r²SCAN+rVV10 predicts that the etch step (*Si)SiBr3 + Br2(g) → *SiBr + SiBr4(g) (Br2 breaking the last Si-Si back bond) on Si(111):H with one H per top Si (1.15 nm² slab cell) has a ΔE<sub>ZPE</sub> for the barrier measured from the adsorbed state of -0.02 eV, a ZPE correction to the transition-state energy (vs. separated reactants) of -0.01 eV, a zero-point energy change upon adsorption prior to reaction of 0.01 eV and a difference in zero-point vibrational energy between the separated products and the separated reactants of 0.02 eV.